Computed values

| Compound | Symmetry | Case | Theory | Remark | Result |
|---|---|---|---|---|---|
| pristine Mo(110) | - | surface Mo atom (bonded to 10 Mo, and to C and Pt of the adsorbate; level with the adsorbate-free surface's top heavy atom) beside intact adsorbed Pt(MeCp)Me3, at a coverage of 0.89/nm² | r²SCAN+rVV10 | partly dissociated, with a bond stretched by over 18% | shortest Mo–Mo bond 2.62 Å; max. Mo-Mo bond distance 3.34 Å; distance from surface Mo to the bonded C atom of the adsorbate 2.54 Å; distance from surface Mo to the bonded Pt atom of the adsorbate 2.70 Å |
| cubic Al₃Sc (scandium trialuminide) | Pm-3m | unsupported 1.89-nm-thick nanosheet with (111) faces, made, 8 monolayers, 300 K, transport along [10-1], projected onto atomic spheres | DFT (r2SCAN) | - | layer-resolved ballistic conductance fraction (layer 1 from the top, mixed Al–Sc plane) 15.4 %; layer-resolved ballistic conductance fraction (layer 2 from the top, mixed Al–Sc plane) 13.5 %; layer-resolved ballistic conductance fraction (layer 3 from the top, mixed Al–Sc plane) 10.2 %; layer-resolved ballistic conductance fraction (layer 4 from the top, mixed Al–Sc plane) 10.9 % |
| Pca2_1 HfO₂ (101) slab in vacuum (8 cation layers) | - | polarization along c, fluorine substituted for oxygen 2:1 on both surfaces, 1 O replaced per surface per 36 Å² cell | r²SCAN+rVV10 | not checked against measurements | parent-crystal ΔE vs. bulk monoclinic (P21/c) 44.8 meV per cation |
| low-cristobalite SiO₂ (101) facet terminated by single silanols at 4.9/nm² | - | Ta atom (in Cl3H3HfO4Ta; bonded to 4 O, and to O of the surface) of the adsorbed product of the step Ta-O-H* + HfCl4 → Ta-O-HfCl3* + HCl (earlier: TaCl5 binds at O-H and loses Cl as HCl, then H2O replaces the grafted group's Cl with OH, releasing HCl (four times)), at a coverage of 0.61/nm² | r²SCAN+rVV10 | the product may have lower forms | length of the shortest tantalum–oxygen bond 1.86 Å; longest Ta–O bond 2.09 Å; d(Ta–O_surf) 1.91 Å; height along the surface normal, measured from the adsorbate-free slab's topmost heavy atom 1.3 Å |
| H-covered Si(110) surface, apart from the reacting sites | - | reaction Ge2H6(g) → Ge2H5* + H* (dissociative adsorption) at two bonded surface atoms (bare Si and bare Si), surface cell area 1.25 nm² | HSE06-D3(BJ)//r²SCAN+rVV10 | r2SCAN+rVV10 missed its lab check on barriers; other bonds change too; the product isn't quite the equation's | reverse activation energy 1.24 eV |
| amorphous In-Ga-Zn oxide (In:Ga:Zn = 1:1:4) | - | Zn atom (neighbours O at 1.89, 1.95 and 1.99 Å; nearest metal Zn at 2.89 Å; 1.95 Å from the defect) at an O vacancy (charge +1; the missing O was bonded to 1 In and 3 Zn; nearest metals Zn at 1.7 Å, Zn at 1.9 Å, In at 2.1 Å, Zn at 2.5 Å and Ga at 3.6 Å) | LAK on r²SCAN geometries | a learned potential made the glass; it may ionize in a larger cell; this form is never the stable one in HSE06 | s contribution to the local spin moment in the PAW sphere 0.018 electrons; on-site p spin magnetisation within the PAW radius 0.025 electrons; atomic d spin population ρd within the PAW radius 0.012 electrons |
| Si3N4 | P63/m | β-Si3N4-type structure, in uniaxial strain normal to (11-20), lateral lattice held | DFT (r2SCAN) | on a k-mesh that may miss the band edges | theoretical band-gap energy at 0% tensile elongation 4.99 eV; theoretical band-gap energy at 1.2% tensile elongation 5.04 eV; theoretical band-gap energy at 3% tensile elongation 5.05 eV; theoretical band-gap energy at 6% tensile elongation 4.65 eV; theoretical band-gap energy at 9% tensile elongation 4.06 eV; theoretical band-gap energy at 12% tensile elongation 3.40 eV |
| Σ5 (310)[001] symmetric tilt grain boundary in rutile TiO2 | - | - | hybrid DFT (HSE06) | from thin grains and few k-points, so it can be tenths of an eV off; may depend on the cell's size | theoretical Eg 3.58 eV; highest occupied state energy referenced to the bulk valence-band maximum -0.13 eV; lowest unoccupied state energy referenced to the bulk conduction-band minimum 0.05 eV |
| aqueous [PbF₃]⁻ ion | - | trigonal pyramidal, spin multiplicity 1 | ωB97M-V/SMD//B3LYP-D4 with no outer waters | - | WBO(Pb–F) 0.41 |
| zincblende GeSi | F-43m | Ce atom occupying a Si lattice site, each chemical potential set to the energy per atom of the pure element | hybrid DFT (HSE06) | not converged with the cell's size; a hybrid suits this metal reservoir poorly; not checked against measurements | formation energy at the VBM for charge state +1 0.80 eV |
| 3-atom Rh cluster on TiN(111), with a full layer of O in the places of the next N, and H on one O in three | - | - | r²SCAN+rVV10 | an idealized termination; this method missed its lab check; reactions weren't searched for, so a lower one may exist | energy of the configuration with broken surface bonds relative to the lowest-energy intact one -2.23 eV |
| single C-for-Si substitution 3.0 Å under the mixed Co–Si termination of CoSi(100) | - | C moves off-site on relaxation | r²SCAN+rVV10 on rescaled rev-vdW-DF2 geometries | the same calculation in rev-vdW-DF2 missed its lab check on pure metals; the slab may have a lower magnetic state; the clean slab may be magnetic | substitution energy of C for Si (C referenced to gas-phase CH₄ minus 2 H₂, Si to solid Si) 5.13 eV |
| aqueous-phase Ge–H bond breaking by F⁻ attack on a Ge(GeH₃)F₂–H cluster representing germanium | - | 3 additional explicit water molecules, 1 M etchant, associative mechanism | ωB97M-V/SMD//B3LYP-D4 | this method missed its lab check; the change with temperature is unreliable; ωB97M-V's barriers for Ge and SiGe are far above those from measured etch rates | activation free energy at 80 °C (largest rise from the reactants or any earlier minimum) 154.9 kJ mol⁻¹; log10 of the Eyring rate constant per bond (s⁻¹) at 80 °C and 1 M etchant -10.0 |
| a-InGaZnO₄ | - | In atom (bonded to 6 O; 3.02 Å from the defect) at interstitial H (charge -1; as H on metal; nearest metals Ga at 1.6 Å, Zn at 2.0 Å, Ga at 2.8 Å, In at 3.0 Å and Ga at 3.3 Å) | DFT (r2SCAN) | such values missed their lab check, which had only other elements; a learned potential made the glass; usually not the lowest form at this charge; includes a lasting rearrangement of the glass | nuclear quadrupole interaction constant C_Q(¹¹⁵In) -210 MHz; quadrupole asymmetry parameter η 0.66 |
| gas-phase reaction W(vtms)(CO)5 → W(CO)5 + SiMe3(vinyl) | - | vtms: vinyltrimethylsilane | a collision-limit estimate on ωB97M-V//PBE0-D3(BJ) | not checked against measurements | log10(k∞,max/s⁻¹) at 200 °C 3.2; log10(k∞,max/s⁻¹) at 300 °C 6.1; log10(k∞,max/s⁻¹) at 400 °C 8.1 |
| regular hafnium-oxygen bond near the interface of amorphous HfO₂ on amorphous InGa₃Zn₂O₈ | - | 3.0 Å into the amorphous HfO2 from interface 1, total charge 0, reaction: among the atoms of Hf-O + HF, a step that breaks O-Hf, O-H, O-Hf, O-Hf, Hf-O, Hf-O and Hf-F and forms Zn-O, O-Hf, O-Hf, O-Hf, O-Hf, O-Hf, O-H, Hf-F, Hf-O, Hf-F and Hf-O | HISS | one path at one site in one model; may include a change elsewhere in the stack; not checked against measurements | ΔE = E_final − E_initial 0.05 eV |
| *CH₃CCHC(CH₂)O → *CH₃CCHCCH₂ + *O on the Ni/Si-terminated NiSi(111) facet | - | - | harmonic transition-state theory on rev-vdW-DF2 | this method missed its lab check on barriers | log10 of the rate constant of the forward reaction in s⁻¹ at 200 °C 2.2; log10 of the rate constant of the forward reaction in s⁻¹ at 300 °C 4.2; log10 of the rate constant of the forward reaction in s⁻¹ at 400 °C 5.7; log10 of the reverse rate constant in s⁻¹ at 300 °C, per site at unit coverages -7.8 |
| CH₃NH_ads on iridium (111) | - | - | rev-vdW-DF2 | - | net Bader charge of the adsorbate -0.16 e; work function change upon adsorption at one adsorbate per 1.03 nm² -0.79 eV; highest unscaled harmonic adsorbate frequency ω_max 3325 cm-1 |
| reaction Ru(C2H5)Cp(CO)2* + H* → Ru(C2H5)(CO)2* + CpH* on Ru(0001) precovered with 10.1 H per nm² | - | 1.59 nm² surface supercell | optB88-vdW//rev-vdW-DF2 | the same calculation in rev-vdW-DF2 missed its lab check on clean surfaces' barriers; the layer rearranges into a higher form than its reference, and a lower one may exist; the search may have missed a lower arrangement of the layer; a lower path, on which other bonds change too, may exist; only an estimate, as no saddle converged | energy barrier measured from the isolated adsorbed reactants 2.05 eV |
| Si dangling-bond defect with one Si-Ge and two Si-Si back bonds near the interface between nitrided SiO₂ and (110)-oriented Si₀.₇₅Ge₀.₂₅ epitaxially strained to Si | - | 0.9 Å into the Si0.75Ge0.25 from interface 2, total charge 0, reaction: Si• + H2 → Si-H + H | LC-ωPBE | one path at one site in one model; the released atom ends up bonded, not free; the same calculation in HSE06 missed its lab check | initial-state energy relative to the isolated neutral dangling bond and gas-phase H₂ 0.02 eV; energy at the top of the minimum-energy path relative to the unreacted neutral dangling bond and isolated H₂ 1.32 eV; energy change from the isolated neutral dangling bond and gaseous H₂ to the final state 0.22 eV; reaction energy ΔEr with non-interacting reactants and non-interacting products 0.96 eV |
| polar orthorhombic (Pca21) ZrO2 with Ca on 3.12% of the cation sites and compensating vacancies on 1.56% of the O sites | - | (111) film at 0% biaxial strain, one quasi-random Zr31CaO63 cell | r²SCAN+rVV10 | - | mean Born effective charge on Ca atoms 2.55 e; mean Born effective charge on Zr atoms 5.34 e; mean Born effective charge on O atoms -2.67 e |
| bare W(110) surface | - | MoCl5 adsorbed on a full inhibitor layer of methanethiol (bound by MeSH → CH3S* + ½ H2; 8.1 per nm²), 1.48 nm² slab cell, gas phase at 10 Pa | transition-state theory on r²SCAN+rVV10 | not checked against measurements; each molecule is taken to wait as the bound ion; the adsorbed precursor is ionized, so this holds only at about one per cell; with estimated vibrations | log10(equilibrium coverage) of the molecularly adsorbed species at 400 °C, as a fraction of sites and with reactions neglected 0.0 |
| amorphous 3:1:1 indium-gallium-zinc oxide | - | In atom (with a share of the trapped electrons; neighbours O at 2.19, 2.20, 2.23 and 2.24 Å; nearest metal In at 2.99 Å; 1.92 Å from the defect) at an O vacancy holding one H (charge -1; as H on metal; the missing O was bonded to 3 In; nearest metals In at 1.8 Å, In at 1.9 Å, In at 2.1 Å, Ga at 3.5 Å and In at 3.7 Å) | DFT (r2SCAN) | a learned potential made the glass; it may ionize in a larger cell; metals trap two of the electrons, and in HSE06 such forms are almost never as stable as charge +1 | Δns in the atomic sphere relative to the same atom without the defect 0.17 |
| P42/nmc tetragonal HfO₂, Sb on 18.8% of cation sites, compensating O vacancies on 4.69% of O sites | - | σ = 0, single SQS configuration, Hf₂₆Sb₆O₆₁ | DFT (r2SCAN) | not checked against measurements; the tetragonal cell is distorted, and is tetragonal only on average | shortest pseudocubic lattice parameter 5.128 Å; intermediate pseudocubic lattice parameter 5.133 Å; longest pseudocubic lattice parameter 5.232 Å |
| amorphous Al2O3 with 7.2 OH per nm² | - | reaction Mo(CO)6 → Mo(CO)5* + CO at a full inhibitor layer of (dimethylamino)trimethylsilane (bound by SiMe3(NMe2) + H* → SiC3H9* + C2H7N; 2.7 per nm²), 1.11 nm² cell | ωB97M-V//r²SCAN+rVV10 | not checked against measurements; one patch of a glass that a learned potential made; the slab has a lower form | energy of the adsorbed products relative to the separated reactants 1.21 eV |
| elementary step BH₃* + * → BH₂* + H* on Rh(111) | - | - | r²SCAN+rVV10//rev-vdW-DF2 | the same calculation in rev-vdW-DF2 missed its lab check; the slab's lower magnetic state isn't used | activation energy (Ea) relative to the adsorbed reactant state 0.12 eV; saddle-point energy with respect to the gaseous reactant -2.93 eV |
| one Pt atom on freestanding single-layer graphene hosting a DV(555-777) defect | - | - | r²SCAN+rVV10 | not checked against measurements | through-sheet diffusion barrier from where the atom lands 2.87 eV |
| CH₃CH(CH₃)NH₂* → CH₃CH(CH₃)NH* + H* on the Si-terminated CoSi₂(111) surface | - | - | rev-vdW-DF2 | - | N–H distance in the transition state, breaking bond 1.52 Å; transition-state imaginary-mode wavenumber with immobile slab atoms, sign dropped 1099 cm-1; q_ads(TS), net Bader charge -0.45 e; zero-point energy correction to the forward activation energy -0.24 eV |
| gas-phase reaction GeMe3(iPr-amd) → GeMe3 + iPr-amd | - | iPr-amd: N,N'-diisopropylacetamidinato | ωB97M-V//PBE0-D3(BJ) | not checked against measurements | bond dissociation enthalpy at 298 K 319.6 kJ mol⁻¹; Gibbs energy change on reaction at 298 K and 1 bar 256 kJ mol⁻¹; Gibbs energy change on reaction at 500 K and 1 bar 212 kJ mol⁻¹; Gibbs energy change on reaction at 700 K and 1 bar 168 kJ mol⁻¹ |
| amorphous oxide of In and Ga in the atomic ratio 1:1 | - | O atom (neighbours Ga at 1.84 Å (which has 4 O), Ga at 1.89 Å (4 O), In at 2.23 Å (5 O); 2.31 Å from the defect) at interstitial H (charge -1; as H on metal; nearest metals Ga at 1.6 Å, In at 1.8 Å, Ga at 3.3 Å, In at 3.3 Å and In at 3.5 Å) | LAK ΔSCF on r²SCAN geometries | not checked against measurements; a learned potential made the glass; usually not the lowest form at this charge; includes a lasting rearrangement of the glass; without the cell's charged background, about 0.2 eV higher per unit of positive charge | O 1s binding energy relative to the average for oxygen in the defect-free film -0.22 eV |
| cubic Ta (tantalum metal) | Im-3m | unsupported 0.7-nm-thick nanosheet with (110) faces, made, 3-atomic-layer film with current flowing along [001] at 300 K | PBEsol on rescaled r²SCAN geometries | not checked against measurements | width-normalized ballistic conductance 17.1 G₀/nm; conductance per unit cross-section in the ballistic limit 1.91 ×10¹⁵ S/m²; per-area ballistic conductance ratio (G/A)/(G/A)_bulk 1.03; conductivity relative to bulk at the same constant relaxation time 0.984 |
| hexagonal AlN (aluminum nitride) | P6₃mc | WZ, (10-11)[-12-10] shear loading, other σij = 0 | DFT (r2SCAN) | - | relative volume change at 21% shear strain -1.6 %; relative volume change at 24.5% shear strain -2.5 %; relative volume change at 26.2% shear strain -3.1 %; relative volume change at 28% shear strain -4.1 % |